Computed values

Task: estimate the RPBE ΔSCF on r²SCAN+rVV10 geometries result for a surface Ru atom (bonded to 9 Ru, and to F of the adsorbate; 1.2 Å below the adsorbate-free surface's top heavy atom) beside intact adsorbed HF on Ru(0001), with a quarter layer of O in hcp hollows (2×2) (coverage 0.99 per nm²) (remark: its lab check passed, but had no case like this).
Answer: Ru 3d5/2 binding energy (referenced to the Fermi level, calibrated to one measured line) 279.61 eV and Ru 3d5/2 binding energy shift relative to the substrate peak -0.38 eV